DFT results

1. LiNi₂Al (P4/mmm, #123): HSE06 lowest q = 0 optical phonon frequency ν_opt (minus sign if imaginary) 174.7 cm⁻¹
2. RuWO₅ (Amm2, #38), (100)-plane biaxial strain: +0.75%: PBEsol volume per atom 13.0 Å³/atom
3. Cd₂SiTe₄ (I4̄2m, #121): MACE-MPA-0 (machine-learned potential) c44 15.67 GPa, ν_H 0.283, longitudinal wave speed c_L in a polycrystal 2.562 km/s, polycrystalline shear wave velocity 1.410 km/s, Debye temperature (elastic) 141.7 K
4. Co₂FeNi₃ (P4/mmm, #123): MEAM (force field) lowest q = 0 optical phonon frequency ν_opt (minus sign if imaginary) 92.05 cm⁻¹